First-principles data

As$_2$Se$_2$Te in No. 31 by diffusion Monte Carlo on cohesion (with LDA's fixed nodes, against r2SCAN) → DMC correction to the cohesive energy 0.02 eV per atom
TiV2C2 in R-3m, double counting: fixed, bands: r2scan, kelvin: 600 by r2SCAN+DMFT at 600 K with a fixed double counting, paramagnetic → DMFT-calculated electronic gap of the paramagnet 0.0 eV, ratio of the DMFT effective mass to the band mass 1.20, long-time μ$_{loc}$ (DMFT) 0.10 Bohr magnetons, DMFT instantaneous local magnetic moment 1.715 Bohr magnetons
AsHgRb in No. 194 by r2SCAN+rVV10 → relative total energy ΔE of the half-Heusler structure 374 meV/atom
NTaZr in No. 129 by DFT-PBEsol → formation energy per atom -1.26 eV per atom